At the r2SCAN meta-GGA level, an O atom (bonded to 1 In and 3 Zn; 3.85 Å from the defect) at an O vacancy with one H 3.4 Å away (charge -1; as H on metal; the missing O was bonded to 3 In and 1 Ga; the metals nearest to the vacant site are Ga at 1.5 Å, Zn at 1.9 Å, Ga at 2.2 Å, Zn at 3.2 Å and Ga at 3.3 Å) in InGaZnO₄ in the amorphous phase (remark: not checked against measurements; a learned potential made the glass; metals trap two of the electrons, and in HSE06 such forms are almost never as stable as charge +1; without the cell's charged background, about 0.2 eV higher per unit of positive charge; with the core hole its sign may differ) shows an initial-state O 1s binding energy relative to the average for oxygen in the defect-free film of 0.12 eV and an O 1s binding energy shift without final-state effects, relative to the same atom in the absence of the defect of 0.10 eV.
According to r2SCAN meta-GGA, an O atom (bonded to 2 Ga and 1 Zn; to 2 Ga without the defect; 3.54 Å from the defect) at an O vacancy (charge +2; the missing O was bonded to 2 Ga and 1 Zn; nearest metals Ga at 1.9 Å, Ga at 2.2 Å, Zn at 2.5 Å, Ga at 3.4 Å and Ga at 3.5 Å) in Ga-Zn-O in the amorphous phase (Ga:Zn at. ratio 2:1) (remark: not checked against measurements; a learned potential made the glass; without the cell's charged background, about 0.2 eV higher per unit of positive charge; with the core hole its sign may differ) has an initial-state O 1s binding energy relative to the average for oxygen in the defect-free film of 0.10 eV and an O 1s binding energy shift without final-state effects, relative to the same atom in the absence of the defect of 0.75 eV.
According to r2SCAN meta-GGA, an O atom (neighbours Ga at 1.83 Å (which has 4 O), Zn at 1.96 Å (4 O), Zn at 2.10 Å (5 O), Zn at 2.19 Å (3 O); 2.8 Å from the defect) at interstitial H (charge -1; as H on metal; nearest metals Zn at 1.6 Å, Zn at 1.6 Å, Ga at 2.7 Å, Ga at 3.0 Å and Ga at 3.4 Å) in Ga-Zn-O in the amorphous phase (Ga:Zn at. ratio 1:1) (remark: not checked against measurements; a learned potential made the glass; usually not the lowest form at this charge; includes a lasting rearrangement of the glass; without the cell's charged background, about 0.2 eV higher per unit of positive charge; with the core hole its sign may differ) has an initial-state O 1s binding energy relative to the average for oxygen in the defect-free film of 0.39 eV and an O 1s binding energy shift without final-state effects, relative to the same atom in the absence of the defect of 0.45 eV.
At the r2SCAN meta-GGA level, an O atom (bonded to 3 In and 1 Ga; 3.61 Å from the defect) at an O vacancy (charge +2; the missing O was bonded to 2 In and 2 Ga; nearest metals Ga at 2.3 Å, In at 2.3 Å, Ga at 2.4 Å, In at 2.6 Å and Ga at 3.4 Å) in In-Ga-O in the amorphous phase (In:Ga at. ratio 3:1) (remark: not checked against measurements; a learned potential made the glass; includes a lasting rearrangement of the glass; without the cell's charged background, about 0.2 eV higher per unit of positive charge; with the core hole its sign may differ) shows an initial-state O 1s binding energy relative to the average for oxygen in the defect-free film of 0.26 eV and an O 1s binding energy shift without final-state effects, relative to the same atom in the absence of the defect of 0.04 eV.